Calculated properties

Formula; Symmetry; Case; Method; Remark; Result
Ag2In2Se3Te; C2, monoclinic; N substitutional on Se (N_Se), site 2b at 0 0.76 0.5; DD-RSH-CAM; -; "(−1/0) CTL above the VBM 0.17 eV; (−1/0) CTL below the CBM 1.09 eV"
AsNbO5; P4/n, tetragonal; missing As atom (v_As); r²SCAN with HSE06 band edges; further charges may be stable; "(+2/+3) CTL above the VBM 0.97 eV; (+2/+3) CTL below the CBM 3.86 eV; (0/+2) CTL above the VBM 2.11 eV; (0/+2) CTL below the CBM 2.73 eV; (−1/0) CTL above the VBM 2.67 eV; (−1/0) CTL below the CBM 2.16 eV"